cubic Ca6HfSe8 [Fm-3m, #225] by PET-OMAD-S (machine-learned potential) => heat of formation -1.90 eV atom⁻¹
monoclinic Pd6CuAg3Sb2 [Cm, #8] by HSE06 hybrid DFT (remark: doubtful: it relaxed to a cell whose proportions differ from the given one's by over 8%) => heat of formation -0.36 eV atom⁻¹
tetragonal Ba2Y2Bi2S [I4/mmm, #139] by GGA-PBEsol => heat of formation -1.25 eV atom⁻¹
Nb2CoNi3 [P63/mmc] by HSE06 hybrid DFT (remark: doubtful: it includes the strain energy of another functional's geometry) => heat of formation -0.10 eV atom⁻¹
tetragonal AgAl3As2Se2 [P-4m2, #115] by PET-MAD-S 1.6 (machine-learned potential) => heat of formation -0.66 eV atom⁻¹
monoclinic Cd3BPO7 [Cm, #8] by r2SCAN meta-GGA => heat of formation -2.02 eV atom⁻¹
tetragonal YSeF [P4/nmm, #129] by r2SCAN+D3(BJ)-ATM => heat of formation -3.24 eV atom⁻¹
monoclinic MgSc5Cu4Ni2 [Cm, #8] by r2SCAN meta-GGA => heat of formation -0.31 eV atom⁻¹
monoclinic Ti3Nb2C4 [C2/m, #12] by GGA-PBEsol => heat of formation -0.83 eV atom⁻¹
VCr8 [I4/mmm] by r2SCAN+rVV10 (remark: doubtful: it includes the strain energy of another functional's geometry) => heat of formation 0.18 eV atom⁻¹
tetragonal NdCuGa3 [I4mm, #107] by SevenNet-0 (machine-learned potential) => heat of formation -0.53 eV atom⁻¹
monoclinic Al6As5Se [C2/m, #12] by GGA-PBEsol => heat of formation -0.32 eV atom⁻¹
tetragonal LaYCd6 [P4/mmm, #123] by r2SCAN+D3(BJ) => heat of formation -0.34 eV atom⁻¹
tetragonal TaMn5Al4 [P4/mmm, #123] by GGA-PBEsol => heat of formation -0.22 eV atom⁻¹
monoclinic VH4O2I2 [C2/m, #12] by r2SCAN meta-GGA => heat of formation -1.05 eV atom⁻¹
trigonal Y2RhZn6 [P-3m1, #164] by HSE06 hybrid DFT (remark: doubtful: it includes the strain energy of another functional's geometry) => heat of formation -0.44 eV atom⁻¹
Ta4Pt [I4/m] by r2SCAN meta-GGA => heat of formation -0.30 eV atom⁻¹
orthorhombic YbPtGe [Pnma, #62] by GGA-PBEsol => heat of formation -1.03 eV atom⁻¹
orthorhombic HfMoSi [Pnma, #62] by AM05 (remark: doubtful: it includes the strain energy of another functional's geometry) => heat of formation -0.77 eV atom⁻¹
Ba2Mg2SiGe [Pmc21] by MACE-MPA-0 (machine-learned potential) => heat of formation -0.42 eV atom⁻¹
rhombohedral BaNiGa2 [R-3m, #166] by BEEF-vdW (remark: doubtful: it includes the strain energy of another functional's geometry) => heat of formation -0.38 eV atom⁻¹
monoclinic ZrPtSSe3 [Cm, #8] by r2SCAN+D3(BJ) => heat of formation -0.96 eV atom⁻¹
monoclinic Ag10Te4SeS [C2, #5] by GGA-PBEsol => heat of formation 0.03 eV atom⁻¹
tetragonal Cs2MgCl4 [I4/mmm, #139] by HSE06 hybrid DFT => heat of formation -2.08 eV atom⁻¹
CuSn4 [P4/nbm] by DFT-LDA => heat of formation 0.03 eV atom⁻¹
tetragonal TaMn3Ni12 [P4/mmm, #123] by r2SCAN meta-GGA (remark: doubtful: it includes the strain energy of another functional's geometry) => heat of formation -0.23 eV atom⁻¹
tetragonal Sc4AsP2Se [P4/mmm, #123] by MACE-MPA-0 (machine-learned potential) => heat of formation -1.54 eV atom⁻¹
orthorhombic C2Sn5Pb [Pmm2, #25] by GGA-PBEsol => heat of formation 0.67 eV atom⁻¹
rhombohedral Mg2Zn3STe4 [R3m, #160] by PET-OMat-S+D3(BJ) (machine-learned potential) => heat of formation -0.67 eV atom⁻¹
hexagonal Mn3Al10 [P6_3/mmc, #194] by MACE-MPA-0 (machine-learned potential) => heat of formation -0.26 eV atom⁻¹
monoclinic BaAs2P [C2/m, #12] by r2SCAN meta-GGA => heat of formation -0.80 eV atom⁻¹
monoclinic W2Mo3S2Se8 [Cm, #8] by r2SCAN+D3(BJ) => heat of formation -0.76 eV atom⁻¹